When a surface Ni atom (bonded to 6 Al and 3 Ni, and to N of the adsorbate; 0.1 Å below the adsorbate-free surface's top heavy atom; one of 2 alike) beside adsorbed atomic N on clean NiAl(110) slab (coverage 1.08 per nm²) is calculated with r2SCAN ΔSCF on r2SCAN+rVV10 geometries (remark: its lab check passed, but had no case like this; a bond of the surface opens), the Fermi-referenced Ni 2p3/2 XPS binding energy calibrated to a single measured peak is 852.68 eV, the XPS chemical shift of Ni 2p3/2 from the substrate component is -0.19 eV, the Ni 2p3/2 CLS in the initial-state approximation, relative to the substrate peak is -0.02 eV and the final-state relaxation term in BE(Ni 2p3/2) − BE(substrate Ni 2p3/2) is -0.17 eV.